Computed values

| crystal | symmetry | system | theory | remark | result |
|---|---|---|---|---|---|
| MoTe₂ (molybdenum ditelluride) | Pa3̄ | (001) face, thickness t = 6.8 Å | DFT-PBE | doubtful: the cells may differ in a second way, such as a distortion that only some of them made, so their differences needn't come from the stated change | average DOS within approximately ±0.2 eV of the Fermi level 0.240 states/eV per atom |
| W₂Mo₂STe₇ | Pm | - | optB88-vdW | - | average DOS within approximately ±0.4 eV of the Fermi level 0.337 states/eV per atom |
| In₂SbI | P6₃mc | atomically thin sheet, N = 3 layers | HSE06@PBE | doubtful | ionization potential 4.46 eV |
| W₅S₆Se₄ | Cm | point defect V_S⁰ (site 5 of 6), periodic cell with 30 atoms | HSE06@PBE | - | calculated largest gap near EF 1.146 eV; calculated E_gap (HOMO-LUMO) 1.146 eV |
| Zr₄C₃N | R3̄m | - | PET-OMAD-S (machine-learned potential) | - | formation energy from the elements -1.24 eV/atom |
| Ni2In3 | P-3m1 | neutral In vacancy (6-fold site), 30-atom cell | DFT-PBEsol | - | mean radial shift ⟨Δr⟩ of the defect's first neighbours (negative if inward) 0.067 Å; maximum change in position of a host atom 0.222 Å |
| ZrTiSi₂ | Pmn2₁ | point defect Ta_Ti, x_Ta = 25% | MS2 | - | average DOS within approximately ±0.4 eV of the Fermi level 0.370 states/eV per atom |
| TaWCN | Pmm2 | Nb substituting for Ta, 25% Nb | LAK | - | average DOS within approximately ±0.4 eV of the Fermi level 0.082 states/eV per atom |
| TiVWMoS₈ | Pmm2 | - | PBE+D3(BJ) | - | calculated bandgap energy 0.00 eV |
| HfSi₂N₄ | Cc | point defect C_N (site 1 of 4), 1/16 substitution | DFT-PBE | - | a 6.291 Å; b lattice parameter 9.771 Å; cell length c 5.681 Å; average distance from the dopant site to its 2 nearest neighbors 1.859 Å; relative change in mean atomic volume 1.236 % |
| Zn₃InAlO₆ | R3m | point defect Ga_Zn (site 1 of 3), 1/12 substitution | r2SCAN+D4 | - | calculated largest gap near EF 1.824 eV; calculated E_gap (HOMO-LUMO) 0.000 eV |
| BiSb3Se2Te4 | Cm | neutral Sb-on-Te antisite (site 2 of 4), 30-atom cell | PBE+D3(BJ) | - | mean radial shift ⟨Δr⟩ of the defect's first neighbours (negative if inward) -0.106 Å; maximum change in position of a host atom 0.113 Å |
| TiVC₂ | R3̄m | point defect v_V⁰, 28-atom simulation cell, with respect to the elemental phases | DFT-PBE | - | formation energy 6.23 eV |
| α-cesium lead triiodide | Pm3̄m | - | GLLB-SC | - | directional harmonic mean hole mass ⟨1/mh*⟩⁻¹ 0.170 m_e |
| ZrTiMoSi₆ | P2 | point defect Y_Zr, 1/4 substitution | DFT-PBEsol | - | a 4.772 Å; b lattice parameter 6.602 Å; cell length c 4.776 Å; average distance from the dopant site to its 10 nearest neighbors 2.767 Å; relative change in mean atomic volume 1.241 % |
| Li₄AlTaO₆ | Amm2 | - | vdW-DF-C09 | - | electron band mass 1.40 m_e |